Calculated properties

With rev-vdW-DF2, we obtain for the step in which adsorbed Rh(CH2CHCHCH2) and adsorbed O react to give adsorbed Rh(CH2CHCCH2) and adsorbed OH on Rh(111) (remark: this method missed its lab check) an Ea relative to separately adsorbed reactants of 1.35 eV.

With rev-vdW-DF2, we obtain for the step in which adsorbed CHCH2OH and adsorbed O react to give adsorbed CCH2OH and adsorbed OH on Ru(0001) (remark: this method missed its lab check) an Ea relative to separately adsorbed reactants of 1.49 eV.

With r2SCAN+rVV10//rev-vdW-DF2, we obtain for the reaction C2H5* + O* → C2H4* + OH* on Mo(110) (remark: the same calculation in rev-vdW-DF2 missed its lab check) an Ea relative to separately adsorbed reactants of 1.32 eV.

With optB88-vdW//rev-vdW-DF2, we obtain for the step in which adsorbed Ir(CH2CHCH2)3 and adsorbed O react to give adsorbed Ir(CH2CHCH2)2 and adsorbed CH2CH(CH2)O on Ir(111) (remark: the same calculation in rev-vdW-DF2 missed its lab check; only an estimate, as no saddle converged) an Ea relative to separately adsorbed reactants of 0.51 eV.

With r2SCAN+rVV10//rev-vdW-DF2, we obtain for TiI4(ad) + Al(N(CH3)2)3(ad) → TiI3(ad) + Al(N(CH3)2)3I(ad) on Al3Ti(110) (Al-terminated) (remark: the same calculation in rev-vdW-DF2 missed its lab check; may include the slab's own magnetism; close to its periodic image, so may depend on the cell's size; only an estimate, as no saddle converged) an Ea relative to separately adsorbed reactants of 1.12 eV.

With optB88-vdW//rev-vdW-DF2, we obtain for the reaction between adsorbed Al(CH3CH(CH2)CH3)2 and adsorbed CuCl that yields adsorbed Al(CH3CH(CH2)CH3)2Cl and an adsorbed Cu atom on the Al-terminated (001) surface of θ-CuAl2 (remark: the same calculation in rev-vdW-DF2 missed its lab check; the saddle has no imaginary mode on a rigid slab; the surface itself rearranges) an Ea relative to separately adsorbed reactants of 0.46 eV.

Calculations on the surface reaction MoO2Cl2(ads) + H(ads) → MoO2Cl(ads) + HCl(ads) on Si-terminated hexagonal MoSi2(10-11) with optB88-vdW//rev-vdW-DF2 (remark: the same calculation in rev-vdW-DF2 missed its lab check; the saddle is only one stage's, and another may be higher; DFT didn't follow the whole path) yield an Ea relative to separately adsorbed reactants of 1.40 eV.

Calculations on the NbF5 + SiI3 → NbF4 + SiFI3 reaction with all species adsorbed on Si-terminated NbSi2(10-12) with r2SCAN+rVV10//rev-vdW-DF2 (remark: the same calculation in rev-vdW-DF2 missed its lab check; further bonds break past the saddle) yield an Ea relative to separately adsorbed reactants of 0.34 eV.